First-principles data

Crystal, Symmetry, System, Theory, Remark, Result
ZrB2 (zirconium boride), P6/mmm, "bound F–vacancy pair, with the vacancy on the B site,, F with 3 Zr and 4 B neighbors, including B vacancy formation, chemical potentials from gaseous F2 for F and the pure element for B", DFT-r2SCAN, not checked against measurements, dissolution energy neglecting zero-point vibrations 2.50 eV; solution energy E_sol including zero-point energy 2.55 eV
an extra Na atom in amorphous HfAl2O5, -, "charge +1, Fermi level at mid-gap, mean over cells' lowest sites", PBEsol on r²SCAN geometries, not checked against measurements; a learned potential made the glass; the glass settled further in some cells, formation energy in the Na-rich limit (bulk Na reference) -1.45 eV; insertion energy relative to an isolated Na atom -2.60 eV
MoN (molybdenum mononitride), Pnma, indium dopant on a molybdenum site (In_Mo), optB86b-vdW on r²SCAN geometries, "not checked against measurements; the perfect host can distort, which makes this less sure", solution energy of In relative to bulk In and bulk Mo 3.43 eV
Al3Ni2, P-3m1, "bound I–vacancy pair, with the vacancy on the Al site,, lowest-energy Al site, I coordinated by 5 Ni and 6 Al, vacancy formation energy included, I from HI releasing H2, Al referenced to the pure element", DFT-r2SCAN, not checked against measurements, dissolution energy neglecting zero-point vibrations 3.52 eV; solution energy E_sol including zero-point energy 3.54 eV
Ni2Si, Pnma, "Sn on Si's site, rich limits set by the pure elements or spontaneous vacancies, ignoring other compounds", DFT-r2SCAN, not checked against measurements, "defect formation energy of dissolved Sn, Ni-rich chemical potentials, bulk Sn reference 0.24 eV; defect formation energy of dissolved Sn, Si-rich chemical potentials, bulk Sn reference 1.82 eV"
Ta (elemental tantalum), Im-3m, substitutional iron atom (Fe_Ta), PBEsol on r²SCAN geometries, not checked against measurements, Fe defect formation energy (reference: elemental bulk Fe) 0.06 eV
organosilicate glass (SiCOH) with one methyl group to each Si (modelled as Si22C22O33H66), -, "one Cl2 molecule, at one cell's lowest site, centred 1.9 Å from the nearest atom of the undisturbed glass, closest contact Cl to H 2.66 Å", PBE0-D3(BJ) on r²SCAN+rVV10 geometries, "not checked against measurements; the glass is a bond-switching model; for the intact gas, which may also react with the glass", "solution energy E_sol (gas-phase reference, negative = bound) -0.28 eV"
single interstitial Ga atom in a-Zn2SiO4, -, "+3 charge state, Fermi level at the middle of the gap, averaged over supercells using the most stable site in each", PBEsol on r²SCAN geometries, not checked against measurements; a learned potential made the glass, formation energy in the Ga-rich limit (bulk Ga reference) -1.63 eV; insertion energy relative to an isolated Ga atom -4.70 eV